First-principles data

1. clean (100) surface of TiN, reaction PC4H10O3* → C4H8 + PH2O3* at a full inhibitor layer of butylphosphonic acid (bound by BuPO3H2 → PC4H10O3* + ½ H2; 5.6 per nm²), in-plane cell area 1.78 nm²: r²SCAN+rVV10 (remark: other bonds change too; the saddle may be that of another motion) P–C separation at the saddle point for the bond that breaks 2.66 Å, lower limit of the transition-state imaginary frequency 1113 cm-1